Q: What does r2SCAN on r2SCAN+rVV10 geometries give for a C atom (in C3H5O2; bonded to 2 O and C) of reacted EtCOOH (split into C3H5O2 (on Hf) and H (on O)) on clean m-HfO$_{2}$($\bar{1}$11) (surface coverage 0.76 nm⁻²) (remark: other products may be lower)?
A: The Bader charge of C (ground state) is 1.63 e.

Q: What does r2SCAN on r2SCAN+rVV10 geometries give for a C atom (bonded to H and 2 C; one of 2 alike) of intact adsorbed pyridine on bare 2×2 adatom–rest-atom reconstructed (111) face of Si (surface coverage 0.65 nm⁻²) (remark: the real surface's full reconstruction is left out)?
A: The Bader charge of C (ground state) is 0.02 e, the Bader charge of C (with the core hole, counting its charge) is -1.22 e and the adsorbate's gain of Bader electrons with the core hole (which overstates the charge transfer) is 0.39.